formula, space group, case, theory, remark, work function [eV], lab value
ZrFe₄Si₂ (001), P4₂/mnm, 3.7 Å film, DFT-HSE06, -, 4.6, -
Zr₄PdAg (101), P4/mmm, 12.6 Å film, vdW-DF, -, 2.8, -
Nb₆Mn₅Ru (001), Immm, 12.9 Å film, DFT-HSE06, -, 4.5, -
RuInI₆, C2, "sheet, 1 layer", DFT (LDA), -, 5.4, -
NbFeNiGa (100), I-4m2, 3.8 Å film, DFT-r2SCAN, -, 4.0, -
Ca8Mg2Rh, -, "(001) film, about 13 Å thick (on the ordered crystal's own axes), with Ba for the outermost Ca", DFT-r2SCAN, -, 2.5, -
V3PtN, C2/m, "(100) surface, 13.2 Å film", DFT-HSE06, -, 4.9, -
Na₃CrO₄, -, "(100) film, about 10 Å thick (on the ordered crystal's own axes), with Se for the outermost O", DFT-PBEsol, -, 4.6, -
HfRh₂Al₅ (100), I4/mmm, 6.1 Å film, DFT-PBEsol, -, 4.5, -
In₃Ga₂Te₅ (110), I4/mmm, 9.1 Å film, DFT-HSE06, -, 4.7, -
CuAlGe, F-43m, "(110) surface, 10.1 Å film", DFT-r2SCAN, -, 4.7, -
SrCa₂In₂Ge (010), Cmcm, 5.8 Å film, DFT-PBEsol, -, 2.8, -
Ti₄InSnC₂ (11-20), P-6m2, 6.2 Å film, DFT-HSE06, -, 3.6, -
Pt₃Cu₂In (010), Cmmm, 12.1 Å film, DFT-r2SCAN, -, 4.8, -
SnSe (stannous selenide), -, "Sn-site Sb in a sheet, 1 in 18", BLYP, doubtful, 2.8, -
SrPd₄In₆ (100), I-42m, 10.5 Å film, DFT-PBEsol, -, 4.2, -
Co₆BSn₂ (111), Fm-3m, 8.6 Å film, DFT-HSE06, doubtful, 4.2, -
VO₂ (vanadium(IV) oxide), I4/m, "(101) surface plane, 8.1 Å film", DFT-PBEsol, -, 5.4, VO2 (P21/c): work function 4.81 eV
VW (001), P4/nmm, 12.2 Å film, DFT-PBEsol, -, 4.3, -
SrCu₃ (11-20), P6₃/mmc, 10.4 Å film, DFT-r2SCAN, -, 3.3, -
OsOCl₂, Immm, "sheet, 2 layers", DFT-r2SCAN, doubtful, 5.2, -
Hf6Sb2As, P-62m, "(10-10) surface, 6.5 Å film", DFT-r2SCAN, -, 3.9, -
ScZr₂Zn₃ (101), P4/mmm, 12.4 Å film, SG4, -, 3.5, -
CaFe₂Si₂ (101), I4/mmm, 3.6 Å film, HSE12s, -, 5.0, -
BaMg₂Au (001), Cmcm, 16.8 Å film, DFT-PBEsol, -, 3.2, -
TiPt2Ga, P63/mmc, "(10-10) surface, 3.6 Å film", TASK, -, 4.0, -
ScAs (scandium monoarsenide), -, "(001) film, about 14 Å thick, with Y for the outermost Sc", DFT-HSE06, doubtful, 3.9, -
IrRh₂CoAl₄ (11-20), R-3m, 4.2 Å film, DFT-HSE06, doubtful, 4.8, -
BaAuGe (11-20), P-6m2, 4.4 Å film, DFT-PBEsol, -, 3.4, -
Y₅Au₄Al (101), P4/mmm, 7.0 Å film, DFT-HSE06, -, 3.4, -
BaGa₂Al₄ (100), Cmmm, 9.0 Å film, DFT-r2SCAN, -, 3.6, -
CrNi₄ (101), I4/m, 8.7 Å film, DFT-PBEsol, -, 4.8, -